LiCaCeCl6 in P-31c; HSE06 hybrid DFT; largest magnitude of the magnetisation integrated over one Ce-centred atomic sphere 0.98 μ_B
Mg5ZrAu4 in P4/mmm; r2SCAN meta-GGA; d(log moment)/d(log volume) 1.54; inverse volume compressibility 84.7 GPa
C16H8Cl2N2O2S2 in P-1; r2SCAN+rVV10; energy separation ΔE to the next valence band 0.95 eV
LaYMg2Ni8 in R3m; r2SCAN meta-GGA; average Bader volume of La 19.7 Å3; average Bader volume of Y 14.3 Å3; average Bader volume of Mg 6.1 Å3; average Bader volume of Ni 15.8 Å3
Ti2RhPdCu2Al2 in P-4m2; r2SCAN meta-GGA; Im ε_inter at ħω = 0.5 eV 7.6; Im ε_inter at ħω = 0.75 eV 12; Im ε_inter at ħω = 1 eV 51; Im ε_inter at ħω = 1.25 eV 30; Im ε_inter at ħω = 1.5 eV 27; Im ε_inter at ħω = 2 eV 17
MnF3 (manganic fluoride) in P4_2/mnm; r2SCAN+U shifted to the HSE06 gap; refractive index at 589 nm (E ⊥ c) 1.78; n (E ∥ c, λ = 589 nm) 1.72
CaMgAuIn in Cmc21; r2SCAN meta-GGA; Im ε_inter at ħω = 3 eV 12; Im ε_inter at ħω = 5 eV 3.5
Ba6Pt2CuBr3 in C2/m; r2SCAN+rVV10; N(E_F) 0.70 per eV per atom
Ba3AcSb3 in Cc; r2SCAN+rVV10; barycentre of the filled part of the Sb 5s band referenced to the valence band edge E_v -8.03 eV; per-atom electron population of the occupied Sb(5p) states 4.6; barycentre of the filled part of the Sb 5p band referenced to the valence band edge E_v -1.23 eV
NiPSe in Pmn2_1; r2SCAN meta-GGA; plasma energy 4.27 eV; r.m.s. Fermi speed 4.23 ×10⁵ m/s; bulk resistivity × electron mean free path 12.5 ×10⁻¹⁶ Ω m²; lowest plasma frequency ω_p 4.08 eV; maximum plasma frequency 4.46 eV; ρλ product along the best axis 11.1 ×10⁻¹⁶ Ω m²
Ti3Ir2Zn in P-3m1; r2SCAN meta-GGA; average Bader volume of Ti 9.6 Å3; average Bader volume of Ir 24.1 Å3; average Bader volume of Zn 13.8 Å3
Pd3Au2In2 in R-3m; r2SCAN meta-GGA (remark: metallic, and in good metals electrons carry most of the heat); ratio of bulk modulus to shear modulus 5.33; longitudinal sound velocity 3.33 km/s; v_t 1.29 km/s; v_m 1.46 km/s; T_D 168 K; κ_ph,min 0.49 W/(m K)
clinopyroxene magnesium metagermanate; r2SCAN meta-GGA; effective mass of holes at 27° to the a-axis 0.95 mₑ; m*_h,b 5.5 mₑ; hole mass 27° off the ab-plane normal 7.8 mₑ
Ag4SbS4 in Cmcm, 121Sb nuclear gamma resonance (NGR) spectrum; r2SCAN meta-GGA; Sb isomer shift δ (vs. InSb) -3.24 mm/s; quadrupolar coupling constant at the Sb nucleus 2.44 mm/s; V_zz at the Sb nucleus -5.56 ×10²¹ V/m²; η of the EFG at Sb 0.86
Sc6Ni2Ru in Immm; r2SCAN meta-GGA; net magnetization 0.06 μB/atom
In2HfF6 in P-3m1; r2SCAN+rVV10 shifted to the HSE06 gap; computed absorption onset relative to the band gap 1.18 eV; direct-transition absorption onset at α = 10 × 10⁴ cm⁻¹ 2.68 eV; absorption coefficient at 589 nm from direct transitions 0.00 per μm; maximum theoretical PV efficiency for a 0.5-micrometer-thick absorber (direct absorption only) 5.0 %
YHg2 in P6/mmm; r2SCAN meta-GGA; Y-4d N(E_F) per eV per Y atom 1.07; Hg-5d N(E_F) per eV per Hg atom 0.023
C9H21P in P-1; r2SCAN+rVV10; energy separation ΔE to the next valence band 0.04 eV
Ca2CeF8 in C2/m; r2SCAN meta-GGA; ΔE_hull 28 meV atom⁻¹; atomisation energy per atom 5.48 eV/atom; density ρ 4.49 g/cm³
LaMg4In15 in P4/mmm; r2SCAN meta-GGA; per-atom electron population of the occupied In(5p) states 2.1; mean energy of the filled indium 5p states measured from the Fermi level -3.29 eV
C24H24MnN6O10 in P-1; r2SCAN+rVV10; mean Bader charge on nitrogen atoms -0.61 e; mean Bader charge on hydrogen atoms 0.21 e; mean Bader charge on manganese atoms 1.57 e; mean Bader charge on carbon atoms 0.24 e; mean Bader charge on oxygen atoms -0.85 e
Sc3Ag9Zn2 in Immm; r2SCAN meta-GGA; optical absorption per unit volume of a small spherical particle in water between 400 and 700 nm 24 μm²/μm³; optical absorption per unit volume of a small spherical particle in water between 700 and 1350 nm 4.3 μm²/μm³
CaIn2As in Amm2; r2SCAN+rVV10; Ca-3d N(E_F) per eV per Ca atom 0.22; In-5s N(E_F) per eV per In atom 0.10; In-5p N(E_F) per eV per In atom 0.34; As-4s N(E_F) per eV per As atom 0.024; As-4p N(E_F) per eV per As atom 0.23
Y8Si11 in Imm2; r2SCAN meta-GGA; lightness in the CIE L*a*b* color space 78; a* value 0.00; CIELAB b* (+ yellow, − blue) 8; CIE 1976 a,b chroma 8
VO (vanadium(II) oxide) in Pmmn; r2SCAN+U; d(log moment)/d(log volume) 0.37; inverse volume compressibility 178 GPa
CrF3 in Pnma; r2SCAN+U; m*_h,b 6.5 mₑ; hole effective mass along a 13 mₑ; hole effective mass along [001] 15 mₑ
La6SbAs3P2 in C2/m; r2SCAN+rVV10; P-3p N(E_F) per eV per P atom 0.018
C32H32Br2N4Pd in P-1; r2SCAN+rVV10; electron effective mass along [110] 8.1 mₑ
MnCr2F8 in I-42m; r2SCAN+SOC; magnetocrystalline anisotropy constant 0.15 MJ/m³; magnetocrystalline anisotropy (MCA) 0.038 meV per magnetic atom; spin-only magnetisation 1.04 T
Bi2SnF8 in C2/m; r2SCAN meta-GGA; electron effective mass 1.20 mₑ
Ti4CrIn3 in P4/mmm; r2SCAN meta-GGA; average Bader volume of Ti 13.0 Å3; average Bader volume of Cr 17.1 Å3; average Bader volume of In 24.4 Å3
Ba2ZnRhO6 in Fm-3m; r2SCAN meta-GGA; B_0 137 GPa